First-principles data

PBEsol predicts that La on the Sr site in tetragonal strontium chromium phosphide SrCr2P2 (I4/mmm, tetragonal) (1 in every 5 substituted) has a density of states within about 0.4 eV of the Fermi energy of 0.722 states/eV per atom, a total spin magnetic moment of the cell of 0.000 μ_B and a maximum atom-resolved spin moment of 1.397 μ_B.
r2SCAN gives the (1 0 0) facet of tetragonal Mo4Cr3 intermetallic (I4/mmm, tetragonal) (7.5 Å thin film) a density of states within about 0.2 eV of the Fermi energy of 0.950 states/eV per atom.
PBEsol predicts that a neutral Ca interstitial in Ca2Zn3Ga4Al (P-4m2) (30-atom cell) has a density of states within about 0.4 eV of the Fermi energy of 0.257 states/eV per atom.
rSCAN predicts that a neutral Se self-interstitial in Sc2MgSe4 spinel (28-atom host supercell, chemical potentials taken from the elemental phases) (remark: doubtful: it includes the strain energy of another functional's geometry) has a ΔE_f of 1.37 eV.